| Formula | System | Functional | Remark | Isotropic ¹⁷⁷Hf hyperfine coupling a [MHz] | Axial ¹⁷⁷Hf hyperfine coupling b (A∥ = a + 2b) [MHz] |
|---|---|---|---|---|---|
| m-HfO2 | Zr–N complex (Zr_Hf–N_i), charge +2, spin 1/2, about C1 symmetry, nucleus: Hf with 7 O at 2.03 to 2.43 Å, 3.28 Å from the atom with the most spin | r²SCAN on HSE06 geometries | the isotropic part lacks core polarization | 11.2 | 1.22 |